| Formula | Space group | Functional | Band gap E_g including spin-orbit coupling (r2SCAN) [eV] | observed |
|---|---|---|---|---|
| SrBaSi | F-43m, No. 216 | r2SCAN + spin-orbit coupling | 0.32 | - |
| Ag6Mo10O33 | P-1 | r2SCAN + spin-orbit coupling | 1.98 | - |
| C8H10O3 | P21, No. 4 | r2SCAN + spin-orbit coupling | 2.49 | - |
| Zn2AuInS4 | I-42m | r2SCAN + spin-orbit coupling | 0.86 | - |
| FrSiH3 | Pnma, No. 62 | r2SCAN + spin-orbit coupling | 2.46 | - |
| C15H9BrN2O3S | P-1, No. 2 | r2SCAN + spin-orbit coupling | 2.24 | - |
| Ca4SrO5 | C2/m, No. 12 | r2SCAN + spin-orbit coupling | 4.07 | - |
| Sc5TlS8 | C2/m, No. 12 | r2SCAN + spin-orbit coupling | 1.72 | - |
| CuSbS2 | Pnma, No. 62 | r2SCAN + spin-orbit coupling | 0.94 | band gap = 1.5 eV (approximate) |
| AsSe2 | P21, No. 4 | r2SCAN + spin-orbit coupling | 0.88 | - |
| Cs3Sb2Br9 | P-3m1 | r2SCAN + spin-orbit coupling | 1.90 | band gap = 2.36 eV (trigonal) |
| Li2RbH3 | I4/mmm, No. 139 | r2SCAN + spin-orbit coupling | 3.41 | - |